Simulation summary

Formula; Symmetry; Functional; Result; observed
Pd3Sb; I4/mmm, #139; r2SCAN; "mass density 11.28 g/cm³; energy above the convex hull of competing phases 54 meV/atom; E_coh 4.08 eV/atom; total DOS at the Fermi energy 0.62 per eV per atom"; -
CoBaO2; P3121, #152; r2SCAN+U+rVV10; mass density 5.71 g/cm³; -
V2TiCl6; P-31c, #163; r2SCAN+U+rVV10; "mass density 3.03 g/cm³; energy above the convex hull of competing phases 63 meV/atom"; -
Na2MnH2O; P21/c; r2SCAN; "mass density 2.73 g/cm³; energy above the convex hull of competing phases 26 meV/atom; E_coh 2.97 eV/atom"; -
Ni2P; P-62m; r2SCAN; "mass density 7.54 g/cm³; E_coh 4.72 eV/atom; total DOS at the Fermi energy 0.64 per eV per atom"; density 7.33 g/cm³ (300 K)
Ni3CuLi4O8; C2/m, #12; r2SCAN+U; "mass density 4.81 g/cm³; energy above the convex hull of competing phases 29 meV/atom"; -
Cs2CuFeO4; I-4; r2SCAN+rVV10; "mass density 5.29 g/cm³; energy above the convex hull of competing phases 70 meV/atom; E_coh 4.18 eV/atom; total DOS at the Fermi energy 0.27 per eV per atom"; -
ZrLuH3; R-3m, #166; r2SCAN; "mass density 7.80 g/cm³; energy above the convex hull of competing phases 64 meV/atom; E_coh 3.99 eV/atom; total DOS at the Fermi energy 0.33 per eV per atom"; -
VCrO2F; Cc, #9; r2SCAN+rVV10; "mass density 4.86 g/cm³; energy above the convex hull of competing phases 172 meV/atom; E_coh 5.51 eV/atom"; -
TeO2; Pc; r2SCAN; "mass density 5.59 g/cm³; energy above the convex hull of competing phases 36 meV/atom; E_coh 3.67 eV/atom"; "TeO2 (P41212): cohesive energy 3.57 eV per atom (heats of formation); TeO2 (phase not stated): density 5.91 g/cm³ (one of two forms listed, form not named)"
Sc2Zr3Si3; P63/mcm; PBE; "mass density 4.86 g/cm³; energy above the convex hull of competing phases 19 meV/atom; E_coh 5.87 eV/atom; total DOS at the Fermi energy 0.44 per eV per atom"; -
PuAsS; P4/nmm; r2SCAN; "mass density 9.09 g/cm³; energy above the convex hull of competing phases -91 meV/atom; E_coh 4.65 eV/atom; total DOS at the Fermi energy 0.17 per eV per atom"; -
manganese molybdate; I41/a, #88; r2SCAN+U+rVV10; "mass density 5.27 g/cm³; energy above the convex hull of competing phases 37 meV/atom"; MnMoO4 (C2/m): density 4.05 g/cm³
Hf3ScTe2; C2/m, #12; r2SCAN+rVV10; "mass density 9.44 g/cm³; energy above the convex hull of competing phases 29 meV/atom; E_coh 5.61 eV/atom; total DOS at the Fermi energy 0.66 per eV per atom"; -
kesterite copper nickel tin sulfide; -; r2SCAN+rVV10; "mass density 4.78 g/cm³; E_coh 4.04 eV/atom"; -
CuRa2TeO6; I4/mmm, #139; r2SCAN; "mass density 8.51 g/cm³; energy above the convex hull of competing phases 35 meV/atom; E_coh 4.52 eV/atom"; -
RuMnBiO6; P42nm, #102; r2SCAN; "mass density 7.34 g/cm³; E_coh 4.56 eV/atom"; -
TcReSr2O6; I4/m, #87; r2SCAN; "mass density 7.42 g/cm³; energy above the convex hull of competing phases 26 meV/atom; E_coh 5.82 eV/atom"; -
zinc aluminum telluride; Cmc21, #36; r2SCAN; "mass density 4.81 g/cm³; energy above the convex hull of competing phases 9 meV/atom; E_coh 3.10 eV/atom"; ZnAl2Te4 (phase not stated): density 4.95 g/cm³
Sr4PbO5; P21/m; r2SCAN+rVV10; "mass density 6.19 g/cm³; energy above the convex hull of competing phases 29 meV/atom; E_coh 5.17 eV/atom"; -
ZrScSi2; Amm2, #38; r2SCAN; "mass density 4.48 g/cm³; energy above the convex hull of competing phases 11 meV/atom; E_coh 5.68 eV/atom; total DOS at the Fermi energy 0.38 per eV per atom"; -
CoSr2O4; Ama2, #40; r2SCAN; "mass density 4.56 g/cm³; energy above the convex hull of competing phases 39 meV/atom; E_coh 5.09 eV/atom"; -
Pt2ErB; P6222, #180; r2SCAN; "mass density 14.76 g/cm³; energy above the convex hull of competing phases -74 meV/atom; total DOS at the Fermi energy 0.19 per eV per atom"; -
BeSbF5; P21, #4; r2SCAN; "mass density 3.36 g/cm³; energy above the convex hull of competing phases 26 meV/atom; E_coh 4.43 eV/atom"; -
LiLaTa2O7; I-4m2; r2SCAN; "mass density 6.93 g/cm³; energy above the convex hull of competing phases 75 meV/atom; E_coh 6.94 eV/atom"; -
beta-HfNBr; R-3m; r2SCAN+rVV10; "mass density 8.23 g/cm³; E_coh 6.27 eV/atom"; -
Co3Sn2S2; R-3m; r2SCAN; "mass density 7.36 g/cm³; energy above the convex hull of competing phases 20 meV/atom; E_coh 4.09 eV/atom; total DOS at the Fermi energy 0.25 per eV per atom"; density 7.29 g/cm³ (rhombohedral, 123 K, calculated from X-ray cell)
Fe2O5P; C2/c, #15; HSE06; mass density 4.13 g/cm³; Fe2O5P (Pnma): density 4.18 g/cm³ (single crystal, direct density measurement)
potassium metavanadate; C2/c, #15; PBEsol; mass density 2.71 g/cm³; KVO3 (orthorhombic, Pbcm): density 2.9 g/cm³ (directly measured)
Zr2MgN2Se2; R-3m, #166; r2SCAN; "mass density 5.61 g/cm³; energy above the convex hull of competing phases 22 meV/atom; E_coh 5.71 eV/atom"; -
IrTe6I3; R-3c; r2SCAN+D4; "mass density 6.35 g/cm³; energy above the convex hull of competing phases -24 meV/atom"; -
KMnO2; C2/m; r2SCAN+U+rVV10; "mass density 4.09 g/cm³; energy above the convex hull of competing phases 5 meV/atom"; -